Calculated properties

At the r²SCAN+rVV10 level, a free-standing (-111) slab of monoclinic (P21/c) HfO2 with 5 cation layers (with 2 H2O taken up on each face per 44 Å² cell) (remark: not checked against measurements) shows a surface stress along the cell's 6.69 Å edge (positive if tensile) of 1.94 N/m, a surface stress perpendicular to the cell's 6.69 Å edge (positive if tensile) of 2.28 N/m and a magnitude of the shear surface stress along the cell's 6.69 Å edge of 0.70 N/m.